Calculated properties

Crystal, Symmetry, Functional, Remark, Formation energy from the elements [eV atom⁻¹]
rhombohedral CdGeCO, R3m, SevenNet-0 (machine-learned potential), -, 0.34
cubic MnTiSr₂O₆, Fm-3m, DFT-LDA, -, -3.09
trigonal In₃N₂P, P3m1, DFT (PBEsol), -, 0.04
orthorhombic ordered InP₀.₂₅Sb₀.₇₅, Pmm2, PET-MAD-S 1.6 (machine-learned potential), -, -0.24
hexagonal ordered Ti₀.₅Zr₀.₅N, P-6m2, PET-OMAD-S (machine-learned potential), -, -1.85
monoclinic Fe₃Pd, C2/m, DFT (PBE), not the ground state, 0.18
rhombohedral FeCdSeTe, R3m, DFT (PBE), not the ground state; doubtful: it includes the strain energy of another functional's geometry, -0.05
PbSnSbCl, Amm2, rev-vdW-DF2, -, -0.31
orthorhombic Sn₃PbO₈, Cmmm, DFT (PBE), -, -1.23
cubic Si₄C₃Ge, P-43m, PBE+D3(BJ), -, 0.18
trigonal SnTiSe, P3m1, DFT (PBEsol), -, -0.61
orthorhombic Sn₂WTaS₈, Pmm2, PET-OMat-S (machine-learned potential), doubtful: it includes the strain energy of another functional's geometry, -0.37